Calculated properties

v2-sregTM predicts that corundum-type In₂O₃ [R-3c] has a calculated largest spacing between adjacent energy levels near the Fermi level of 1.441 eV and a calculated energy gap between occupied and unoccupied states of 1.441 eV. As measured, it has a band gap of 3.0 eV (corundum type, approximate).

HISS predicts that a freestanding sheet of TeAsCl [P3m1] (1 layer) (remark: doubtful) has a conduction band minimum below the vacuum level of 3.29 eV.

MS-PBEl predicts that a Sb-for-Se substitution (next to 3 Mo) in NbMo₃S₄Se₄ [Pmm2] (1 in 8) has an electronic DOS in a window of about ±0.4 eV centered on the Fermi energy of 0.473 states/eV per atom.

DFT-PBEsol gives the (110) surface of MgSO4 [I41/amd] (11.6 Å film) a calculated minimum direct energy gap of 5.231 eV.

SevenNet-l3i5 (machine-learned potential) gives the Pd-Au compound Pd₄Au₇ [P-1] an incompressibility of 144 GPa.

WC predicts that a Zn-for-Al substitution in B1 AlN (1 in 16) (remark: doubtful: it includes the strain energy of another functional's geometry) has a substitutional energy of 4.26 eV.

HSEsol gives the (110) facet of LiAlSe₂ (lithium aluminum selenide) [I-42d] (4.1 Å film) a conduction band minimum below the vacuum level of 2.88 eV.

DFT-r2SCAN gives the Zr-Co-Ag compound Zr₄CoAg₃ [P4/mmm] an average volume per atom of 19.0 Å³/atom.

HISS gives an In-for-Pd substitution (4-fold site) in Y₂Pd₃RhGe₄ (yttrium palladium rhodium germanide) [C222] (1 in 9) an electronic DOS in a window of about ±0.4 eV centered on the Fermi energy of 0.366 states/eV per atom.

DFT-PBEsol gives neutral antisite Pt on the Rh sublattice in Ir-Rh-Pt compound Ir₂RhPt [P4/mmm] (32-atom cell, from the pure elements) a formation enthalpy of 0.29 eV.

DFT-r2SCAN predicts that MgLu₂TiO₆ (magnesium lutetium titanium oxide) [P2₁/c] has an average volume per atom of 10.9 Å³/atom.

HSEsol predicts that the (100) surface of CaFeNiAs2 [I-4m2] (7.9 Å film) (remark: not the ground state) has an electron work function of 4.47 eV.

r2SCAN+SOC predicts that the Y-Hf-Zn compound Y₂Hf₃Zn₂ [R3m] has an electronic DOS in a window of about ±0.4 eV centered on the Fermi energy of 0.653 states/eV per atom.

DFT-HSE06 predicts that Ga₂Se₃ (gallium selenide) [I4₁md] has a calculated largest spacing between adjacent energy levels near the Fermi level of 2.721 eV and a calculated energy gap between occupied and unoccupied states of 2.721 eV. In the lab, Ga2Se3 (phase not stated) shows a band gap of 2.0 eV.

DFT-r2SCAN gives the (010) facet of Y₅SiSe₅ [C2/m] (8.5 Å film) an electronic DOS in a window of about ±0.2 eV centered on the Fermi energy of 0.331 states/eV per atom.

PET-OMat-S (machine-learned potential) predicts that a Ni-for-Al substitution in NiAs-type AlP [P6₃/mmc] (1 in 18) has a substitutional energy of 0.73 eV.

r2SCAN+rVV10 gives a freestanding sheet of CrSeBr [Pmmn] (1 layer) a magnetization M of 1.00 μB/atom.

BEEF-vdW gives orthorhombic LaTiO₃ [Pnma] an electronic DOS in a window of about ±0.4 eV centered on the Fermi energy of 0.549 states/eV per atom.

DFT-HSE06 gives neutral antisite Al on the Ca sublattice in Ca-Sc-Pt-Al compound CaScPt₂Al [I-4m2] (25-atom cell, from the pure elements) (remark: doubtful: it includes the strain energy of another functional's geometry) a formation enthalpy of 1.44 eV.

MACE-MPA-0 (machine-learned potential) predicts that an Al-for-B substitution in Mo₂FeB₂ (molybdenum iron boride) [P4/mbm] (1 in 12) has a substitutional energy of 1.99 eV.

DFT-r2SCAN gives Sr2CaSe3 [Cmcm] an average volume per atom of 29.6 Å³/atom.

DFT-PBEsol predicts that neutral antisite Mg on the Rh sublattice in Sr-Mg-Rh compound SrMg₂Rh [R3m] (32-atom cell, from the pure elements) has a formation enthalpy of 1.42 eV.

PET-MAD-S 1.6 (machine-learned potential) predicts that a Si-for-Ga substitution (4-fold site) in Ba-Au-Zn-Ga compound Ba₂Au₄ZnGa₃ [C222] (1 in 9) has a substitutional energy of 0.34 eV.

DFT-r2SCAN predicts that a Cu-for-Pd substitution in Sr-Pd-Au-Ga compound SrPdAuGa₂ [Cmme] (1 in 6) has an electronic DOS in a window of about ±0.4 eV centered on the Fermi energy of 0.443 states/eV per atom.